According to PBEsol, GaInBP3 (P6_3mc, no. 186) has an atomic volume of 18.7 A^3/atom.